Computed values

1. HfSc₃H₈ (110) (Cmmm): DFT-r2SCAN surface energy 1.09 J m⁻²
2. KTcO₅As (110) (Pna2₁): DFT-r2SCAN surface energy 0.63 J m⁻²
3. Fr3RbPt2BiSb3 (Pm), (001) surface: r²SCAN+rVV10 surface energy 0.25 J m⁻²
4. BeB₁₂N₂ (101̄1) (R3̄m): DFT-r2SCAN (remark: may be polar) surface energy 3.41 J m⁻²
5. ZnPt₂Sc (110) (Fm3̄m): DFT-r2SCAN surface energy 1.29 J m⁻²
6. MgYbNa₂S₃ (103) (Pnma): DFT-r2SCAN surface energy 0.63 J m⁻²
7. Fe₆MnSi (110) (Cmmm): DFT-r2SCAN surface energy 2.42 J m⁻²
8. Pd₂Co₃V (112̄1) (P6̄2m): DFT-r2SCAN surface energy 1.95 J m⁻²